formula	symmetry	theory	E_form [eV/atom]
KAuTe	P6̄m2, no. 187	DFT-r2SCAN	-0.76
LiBa₂AsTe	P6₃/mmc, no. 194	r²SCAN+rVV10	-1.54
CuMnF₆	P1̄, no. 2	r²SCAN+U	-2.27
MnPoO₃	Pnma, no. 62	r²SCAN+U	-1.52
ThTaN3	R3c	DFT-r2SCAN	-1.70
P₂O₂Cl₂F₂	P2₁/m, no. 11	r²SCAN+D4	-1.83
hydrogen fluoride (HF)	Cmc2₁, no. 36	DFT-r2SCAN	-1.65
barium bromoiodide (BaIBr)	Pnma, no. 62	DFT-PBE	-2.06
KAgSe	I41/amd	DFT-PBE	-0.69
CsPt₃Tl	Pmmn, no. 59	DFT-r2SCAN	-0.12
Re2MnB2	P4/mbm	DFT-r2SCAN	-0.29
Cs₄Cu₂Fe₄O₉	C2, no. 5	DFT-r2SCAN	-1.53
defect chalcopyrite magnesium gallium selenide	-	DFT-r2SCAN	-0.94
Ir3Zn	Pm-3m	DFT-PBE	0.08
LaV₂OF₅	P4/mmm, no. 123	r²SCAN+U	-3.39
Li₂Al₄O₇	C2/m, no. 12	DFT-r2SCAN	-3.02
Sr5La2Mn2O10	Pm	r²SCAN+U	-2.92
CaCrF₅	C2/c, no. 15	r²SCAN+U+rVV10	-3.55
GeSiC2	I-42d	DFT-r2SCAN	0.03
Ga₂SnAs₂Se	R3m, no. 160	DFT-r2SCAN	-0.36
Li₂FeF₄	Pbam, no. 55	r²SCAN+U	-2.88
NaCuCo₂O₄	P3̄m1, no. 164	r²SCANh	-1.40
Cs₂KLaP₂	Ibam, no. 72	DFT-r2SCAN	-0.82
LiMn₂F₆	P321, no. 150	r²SCAN+U	-2.94